First-principles data

When W4FeB4 (space group C2/m) is calculated with Meep, on r²SCAN, the dense L/S contrast of the mask is 95.6 % and the mask ΔBF between two pitches is 5.4 nm. We ran DFT (r2SCAN) on KBiP2Se6 (space group P2_1) and found that its mass density is 4.58 g cm⁻³, its energy relative to competing phases is -24 meV per atom and its atomization energy per atom is 3.00 eV per atom. We ran DFT (r2SCAN) on Cs2Ag2Cu2TaVTe8 (space group P2) and found that its r2SCAN-calculated ε_inf is 6.11. We ran r²SCAN+rVV10 on K2Ge2O3 (space group I2_13) and found that its pressure coefficient of the mean refractive index is 14.96 10⁻³ per GPa, its maximum stress-optic constant C is 11.3 per TPa, its largest longitudinal-mode acousto-optic figure of merit is 9.38 10⁻¹⁵ s³/kg and its maximum n⁷p²/(ρv) for Brillouin scattering is 359.1 10⁻⁹ m² s/kg.